DFT results

DFT (r2SCAN) run on NbZr3Sc (P-1) finished: volume per atom = 22.4 Å³ per atom